DFT results

Task: estimate the PBEsol ΔSCF on r2SCAN+rVV10 geometries result for a Cl atom (in AlCl2; bonded to Al; accepting an H bond from O; one of 2 alike) of the adsorbed product of the step O-H* + AlCl3 → O-AlCl2* + HCl on OH-terminated α-cristobalite SiO<sub>2</sub>(101) bearing 4.9 single Si–OH groups per square nanometer (coverage = 0.61/nm2) (remark: its lab check passed, but had no case like this; the product may have lower forms).
Answer: core-level Cl 2p3/2 binding energy (from the vacuum level of the adsorbate-free surface, calibrated to one measured line) 205.14 eV

Task: estimate the r2SCAN ΔSCF on r2SCAN+rVV10 geometries result for a Cl atom (bonded to Nb; Cl-Nb 2.26 Å) of intact adsorbed NbCl5 on Si(100)-(2×1) with the dangling bond of every dimer atom saturated by one H (coverage = 0.85/nm2) (remark: its lab check passed, but had no case like this; less sure, as electrons probably drifted into a level that the hole pulls down).
Answer: core-level Cl 2p3/2 binding energy (from the vacuum level of the adsorbate-free surface, calibrated to one measured line) 204.41 eV

Q: What does r2SCAN ΔSCF on r2SCAN+rVV10 geometries give for a Cl atom (bonded to Al and 2 Ru of the surface; one of 2 alike) of reacted InCl3 (split into ClIn (on Ru) and 2 × Cl (on Al and Ru)) on RuAl(110) (clean surface) (coverage = 1.00/nm2) (remark: its lab check passed, but had no case like this; other products may be lower)?
A: The core-level Cl 2p3/2 binding energy (from the Fermi level, calibrated to one measured line) is 198.81 eV.

Task: estimate the PBEsol ΔSCF on r2SCAN+rVV10 geometries result for a Cl atom (bonded to Si and Co of the surface) of reacted BCl3 (split into BCl2 (on Co and Si) and Cl (on Co and Si)) on bare CoSi2(111), ending in a Si-Co-Si trilayer (coverage 0.91 per nm²) (remark: its lab check passed, but had no case like this; other products may be lower).
Answer: core-level Cl 2p3/2 binding energy (from the Fermi level, calibrated to one measured line) 198.85 eV

Q: What does r2SCAN ΔSCF on r2SCAN+rVV10 geometries give for a Cl atom (bonded to C; one of 4 alike) of gaseous carbon tetrachloride (CCl4) (gas phase, single molecule)?
A: The core-level Cl 2p3/2 binding energy (from the vacuum level, calibrated to one measured line) is 206.87 eV, the core-level Cl 2p3/2 binding-energy shift (relative to Cl bonded to H in gaseous HCl) is -0.52 eV, the initial-state part of the Cl 2p3/2 shift (relative to Cl bonded to H in gaseous HCl) is 0.72 eV and the final-state (screening) part of the Cl 2p3/2 shift (relative to Cl bonded to H in gaseous HCl) is -1.24 eV.

Q: What does PBEsol ΔSCF on r2SCAN+rVV10 geometries give for a Cl atom (in AlCl2; bonded to Al) of reacted AlMeCl2 (split into AlCl2 (on Ir and O) and CH3 (on O)) on Ir(111), with a quarter layer of O in fcc hollows (2×2) (coverage 0.98 per nm²) (remark: its lab check passed, but had no case like this; other products may be lower)?
A: The core-level Cl 2p3/2 binding energy (from the Fermi level, calibrated to one measured line) is 198.30 eV.

Q: What does PBEsol ΔSCF on r2SCAN+rVV10 geometries give for a Cl atom (bonded to Zr, and to Al of the surface; Cl-Zr 2.62 Å, Cl-surface Al 2.27 Å; one of 2 alike) of intact adsorbed ZrCl4 on bare α-Al2O3(0001) (coverage 0.73 per nm²) (remark: its lab check passed, but had no case like this)?
A: The core-level Cl 2p3/2 binding energy (from the vacuum level of the adsorbate-free surface, calibrated to one measured line) is 204.59 eV.

Task: estimate the PBEsol ΔSCF on r2SCAN+rVV10 geometries result for a Cl atom (bonded to P; one of 3 alike) of gaseous phosphorus trichloride (PCl3) (isolated molecule).
Answer: core-level Cl 2p3/2 binding energy (from the vacuum level, calibrated to one measured line) 206.38 eV and core-level Cl 2p3/2 binding-energy shift (relative to Cl bonded to H in gaseous HCl) -1.01 eV

Q: What does PBEsol ΔSCF on r2SCAN+rVV10 geometries give for a surface Cl atom (bonded to Ge; level with the surface's top heavy atom; one of 8 alike) of Ge(100)-(2×1) with the dangling bond of every dimer atom saturated by one Cl?
A: The core-level Cl 2p3/2 binding energy (from the vacuum level, calibrated to one measured line) is 204.30 eV.

Q: What does HSE06 ΔSCF on r2SCAN+rVV10 geometries give for a Cl atom (in BCl2; bonded to B, and to Si of the surface) of reacted BCl3 (split into BCl2 (on N and Si) and Cl (on Si)) on pristine β-Si<sub>3</sub>N<sub>4</sub>(0001) (coverage = 0.67/nm2) (remark: its lab check passed, but had no case like this; the surface is metastable, as it has a lower form; other products may be lower)?
A: The core-level Cl 2p3/2 binding energy (from the vacuum level of the adsorbate-free surface, calibrated to one measured line) is 206.91 eV.

Q: What does RPBE ΔSCF on r2SCAN+rVV10 geometries give for a Cl atom (bonded to 3 Cu of the surface) of reacted SiCl2 (split into ClSi (on Cu) and Cl (on Cu)) on adsorbate-free Cu(111) (coverage = 1.14/nm2) (remark: its lab check passed, but had no case like this; other products may be lower)?
A: The core-level Cl 2p3/2 binding energy (from the Fermi level, calibrated to one measured line) is 198.40 eV.

Task: estimate the PBEsol ΔSCF on r2SCAN+rVV10 geometries result for a Cl atom (in ClMoO2; bonded to Mo) of the adsorbed product of the step O-H* + MoO2Cl2 → O-MoO2Cl* + HCl on AlN(10-10), with one OH on each top Al and one H on each top N (coverage 1.08 per nm²) (remark: its lab check passed, but had no case like this; the surface is metastable, as it has a lower form; the product may have lower forms).
Answer: core-level Cl 2p3/2 binding energy (from the vacuum level of the adsorbate-free surface, calibrated to one measured line) 203.91 eV

Task: estimate the r2SCAN ΔSCF on r2SCAN+rVV10 geometries result for a Cl atom (bonded to Si; one of 5 alike) of intact adsorbed Si2Cl6 on clean NiSi(010) (Pnma setting, b the shortest axis) (coverage = 0.89/nm2) (remark: its lab check passed, but had no case like this; the thin slab distorts; the surface is metastable, as it has a lower form; at best metastable, as a reacted form is lower; a charge-transfer final state, so the main line may lie higher).
Answer: core-level Cl 2p3/2 binding energy (from the Fermi level, calibrated to one measured line) 200.77 eV

Q: What does r2SCAN ΔSCF on r2SCAN+rVV10 geometries give for a Cl atom (in ClF; bonded to F, and to Ru of the surface) of reacted ClF3 (split into ClF2 (on Ru) and F (on Ru)) on Ru(0001), with a full layer of H in fcc hollows (coverage 0.99 per nm²) (remark: its lab check passed, but had no case like this; other products may be lower)?
A: The core-level Cl 2p3/2 binding energy (from the Fermi level, calibrated to one measured line) is 199.24 eV.

Q: What does HSE06 ΔSCF on r2SCAN+rVV10 geometries give for a Cl atom (in Cl3Hf; bonded to Hf; Cl-Hf 2.34 Å; one of 2 alike) of the adsorbed product of the step HfCl4 → HfCl3* + Cl* on InP(110) (clean surface) (coverage = 0.68/nm2) (remark: its lab check passed, but had no case like this; the product may have lower forms)?
A: The core-level Cl 2p3/2 binding energy (from the vacuum level of the adsorbate-free surface, calibrated to one measured line) is 204.85 eV.

Q: What does PBEsol ΔSCF on r2SCAN+rVV10 geometries give for a Cl atom (bonded to 3 Pt of the surface; one of 2 alike) of the adsorbed product of the step MoO2Cl* → MoO2* + Cl* (earlier: MoO2Cl2 dissociates at its bond to Cl) on adsorbate-free Pt(111) (coverage = 0.94/nm2) (remark: its lab check passed, but had no case like this; the program warned about the relaxation's electronic state; the product may have lower forms)?
A: The core-level Cl 2p3/2 binding energy (from the Fermi level, calibrated to one measured line) is 198.48 eV.

Q: What does RPBE ΔSCF on r2SCAN+rVV10 geometries give for a Cl atom (bonded to Mo) of intact adsorbed MoOCl4 on bare NiAl(110) (coverage 1.08 per nm²) (remark: its lab check passed, but had no case like this; may be in another magnetic state; at best metastable, as a reacted form is lower; a charge-transfer final state, so the main line may lie higher)?
A: The core-level Cl 2p3/2 binding energy (from the Fermi level, calibrated to one measured line) is 197.63 eV.

Task: estimate the RPBE ΔSCF on r2SCAN+rVV10 geometries result for a Cl atom (bonded to 3 Mo of the surface; one of 3 alike) of the adsorbed product of the step MoCl3* → MoCl2* + Cl* (earlier: MoCl5 dissociates at its bond to Cl, then the fragment gives Cl to the face) on bare Mo(110) (coverage 0.89 per nm²) (remark: its lab check passed, but had no case like this; the product may have lower forms).
Answer: core-level Cl 2p3/2 binding energy (from the Fermi level, calibrated to one measured line) 199.36 eV

Q: What does RPBE ΔSCF on r2SCAN+rVV10 geometries give for a Cl atom (bonded to Hf) of intact adsorbed HfCl4 on bare Rh(111) (coverage 1.01 per nm²) (remark: its lab check passed, but had no case like this)?
A: The core-level Cl 2p3/2 binding energy (from the Fermi level, calibrated to one measured line) is 198.17 eV.

Q: What does HSE06 ΔSCF on r2SCAN+rVV10 geometries give for a Cl atom (in Cl3Si; bonded to Si; one of 3 alike) of reacted SiCl4 (split into Cl3Si (on O) and Cl (on Hf)) on non-crystalline HfO<sub>2</sub> carrying 6.7 OH per nm² of surface (coverage = 0.84/nm2) (remark: its lab check passed, but had no case like this; one small patch, and a learned potential made the glass; other products may be lower)?
A: The core-level Cl 2p3/2 binding energy (from the vacuum level of the adsorbate-free surface, calibrated to one measured line) is 205.12 eV.

Q: What does HSE06 ΔSCF on r2SCAN+rVV10 geometries give for a Cl atom (in BCl2; bonded to B, and to Zn of the surface) of reacted BCl3 (split into BCl2 (on O and Zn) and Cl (on Ga)) on bare amorphous InGaZnO4 (coverage 0.86 per nm²) (remark: its lab check passed, but had no case like this; one small patch, and a learned potential made the glass; other products may be lower)?
A: The core-level Cl 2p3/2 binding energy (from the vacuum level of the adsorbate-free surface, calibrated to one measured line) is 206.14 eV.

Q: What does LAK ΔSCF on r2SCAN geometries give for an added Cl atom (bonded to 3 Mo at 2.44 to 2.62 Å; 2.0 Å into the amorphous SiO2 from the electrode's outer plane) at Cl on O's site (2.0 Å into the amorphous SiO2 from the electrode's outer plane) in a stack of sandwich of non-crystalline SiO<sub>2</sub> between molybdenum (110) slabs enriched in oxygen by 1.8 atoms per nm² (remark: atoms' shifts narrowly missed their lab check; one small model of the interface; the stack has a lower, rebuilt form; includes a wider rearrangement of the stack; atoms move off their sites; the oxide's binding energies are probably too high)?
A: The core-level Cl 2p3/2 binding energy (from the Fermi level, calibrated to one measured line) is 198.92 eV.

Q: What does r2SCAN ΔSCF on r2SCAN+rVV10 geometries give for a Cl atom (bonded to Mo; one of 4 alike) of gaseous tetrachlorooxomolybdenum (MoOCl4) (gas phase, single molecule) (remark: its lab check passed, but lacked some of these elements)?
A: The core-level Cl 2p3/2 binding energy (from the vacuum level, calibrated to one measured line) is 205.79 eV, the core-level Cl 2p3/2 binding-energy shift (relative to Cl bonded to H in gaseous HCl) is -1.60 eV, the initial-state part of the Cl 2p3/2 shift (relative to Cl bonded to H in gaseous HCl) is 0.39 eV and the final-state (screening) part of the Cl 2p3/2 shift (relative to Cl bonded to H in gaseous HCl) is -1.99 eV.